Simulation summary

PdCu2Zn [I-4m2] was studied in DFT-r2SCAN, where its smallest copper–copper separation d_min equals 2.61 angstrom, its Pd–Cu nearest-neighbor distance equals 2.61 angstrom and its Pd–Zn nearest-neighbor distance equals 2.61 angstrom.
Within r2SCAN+rVV10, Y5Sb4P [I4/mmm] is found to have an Y–P nearest-neighbor distance of 2.82 angstrom and an Y–Sb nearest-neighbor distance of 3.01 angstrom.
Within DFT-r2SCAN, Y6P3Se2S [C2/m] is found to have an Y–P nearest-neighbor distance of 2.76 angstrom, an Y–S nearest-neighbor distance of 2.88 angstrom and an Y–Se nearest-neighbor distance of 2.92 angstrom.
Y2Au2Pb [P4_2/mnm] was studied in DFT-r2SCAN, where its smallest gold–gold separation d_min equals 2.84 angstrom, its Y–Au nearest-neighbor distance equals 2.96 angstrom and its Au–Pb nearest-neighbor distance equals 3.16 angstrom.
NaCoPaO4 [Imma] was studied in r2SCAN+U, where its Pa–O nearest-neighbor distance equals 2.11 angstrom, its Co–O nearest-neighbor distance equals 2.15 angstrom and its Na–O nearest-neighbor distance equals 2.21 angstrom.
Sn3SbSe2 [Pnma] was studied in r2SCAN+rVV10, where its Sn–Se nearest-neighbor distance equals 2.73 angstrom and its Sn–Sb nearest-neighbor distance equals 2.96 angstrom.
Within r2SCAN+rVV10, SrEu2SbI3 [P4/mmm] is found to have a Eu–I nearest-neighbor distance of 3.27 angstrom, a Eu–Sb nearest-neighbor distance of 3.27 angstrom and a Sr–I nearest-neighbor distance of 3.27 angstrom.
Ba2BiInO6 [Pn-3] was studied in DFT-r2SCAN, where its Bi–O nearest-neighbor distance equals 2.10 angstrom, its In–O nearest-neighbor distance equals 2.15 angstrom and its Ba–O nearest-neighbor distance equals 2.84 angstrom.
Y7Ta3O18 [P-1] was studied in DFT-r2SCAN, where its Ta–O nearest-neighbor distance equals 1.93 angstrom and its Y–O nearest-neighbor distance equals 2.19 angstrom.
Within DFT-r2SCAN, YIrAl5 [P4/mmm] is found to have an Ir–Al nearest-neighbor distance of 2.52 angstrom, a smallest aluminum–aluminum separation d_min of 2.68 angstrom and an Y–Al nearest-neighbor distance of 3.01 angstrom.
Within DFT-r2SCAN, CaPdSn4 [Cmmm] is found to have a Pd–Sn nearest-neighbor distance of 2.77 angstrom, a smallest tin–tin separation d_min of 2.92 angstrom and a Ca–Sn nearest-neighbor distance of 3.30 angstrom.
Within r2SCAN+rVV10, Ba6AsS3Cl2 [C2/m] is found to have a Ba–S nearest-neighbor distance of 3.14 angstrom, a Ba–As nearest-neighbor distance of 3.21 angstrom and a Ba–Cl nearest-neighbor distance of 3.28 angstrom.